{"compound": "CrPt12Zn3", "space_group": "P4/mmm", "method": "r2SCAN", "remark": "doubtful: it includes the strain energy of another functional's geometry", "ΔE_f [eV per atom]": -0.36}
{"compound": "Zr8Ir5RhCo2", "space_group": "Cm", "method": "HSE06", "remark": "doubtful: it includes the strain energy of another functional's geometry", "ΔE_f [eV per atom]": -0.78}
{"compound": "AlSiO3", "space_group": "P-31m", "system": "+1.5% (0001) biaxial strain", "method": "HSE06", "average volume per atom [Å³ per atom]": 11.0}
{"compound": "SmYCo", "space_group": "Immm", "system": "+0.5% (100) biaxial strain", "method": "PBEsol", "remark": "doubtful", "density of states within about 0.2 eV of the Fermi energy [states/eV per atom]": 3.662, "spin polarization near the Fermi level [%]": 77.88, "largest local magnetic moment (spin contribution) [μ_B]": 5.543, "ΔE vs. the undeformed cell [meV/atom]": 0.178, "⟨σ_∥⟩ (tension positive) [GPa]": 0.290}